Q: What does PBEsol give for the band of the antisymmetric C-H stretch of CH3 bonded to Si (6 modes per cell) at the reacting site after the step Si-H* + SiMe3(NMe2) → Si-SiMe3* + HNMe2 on Si(100)-(2×1), with one H on each dimer atom (1.2 nm² cell) (remark: the product may have lower forms)?
A: The ⟨d⟩ of the stretching bonds is 1.103 angstrom.

Task: estimate the rev-vdW-DF2 result for the band of the O-H stretch of weakly hydrogen-bonded OH bonded to Si (one mode per cell) at the reacting site before the step O-H* + InMe3 → O-InMe2* + CH4 on α-cristobalite SiO2(101) surface with 4.9 single silanol groups per nm² (cell area 1.6 nm²).
Answer: ⟨d⟩ of the stretching bonds 0.981 angstrom

Task: estimate the rev-vdW-DF2 result for the band of the C-H stretch of CH3 bonded to C (the 3rd highest in wavenumber of 3 such; one mode per cell) at the reacting site after the step Hf(NEtMe)4 → Hf(NEtMe)3* + NEtMe* on bare beta-Si3N4 (0001) (cell area 1.5 nm²) (remark: the product may have lower forms).
Answer: ⟨d⟩ of the stretching bonds 1.116 angstrom

Task: estimate the r²SCAN+rVV10 result for the band of the Mo-O stretch of O bonded to two Hf and Mo (one mode per cell) at the reacting site after the step MoO2Cl2 → MoO2Cl* + Cl* on clean monoclinic HfO2(-111) surface (cell area 1.3 nm²) (remark: the product may have lower forms).
Answer: ⟨d⟩ of the stretching bonds 1.846 angstrom, Cartesian interatomic force constant along the bond 21.4 eV/Å² and contribution of the assigned motion to the band 79 %

Q: What does PBEsol give for the band of the Al-O stretch of OH bonded to two Al (mixed with the bend of OH bonded to two Al; motion of the slab's own bonds; the higher in wavenumber of 2 such; one mode per cell) at the reacting site after the step O-H* + MoOCl4 → O-MoOCl3* + HCl on surface-hydroxylated α-Al2O3(0001) with bridge-bonded OH at an areal density of 15.3 nm⁻² (cell area 1.4 nm²) (remark: the product may have lower forms)?
A: The ⟨d⟩ of the stretching bonds is 1.787 angstrom.